DFT results

Formula & Symmetry & Theory & Calculated bandgap [eV] \\
\hline
LaYO$_4$ & P1, No. 1 & DFT-HSE06 & 4.35 \\
Mg2CuSi2 & P4/mbm & DFT-HSE06 & 0.00 \\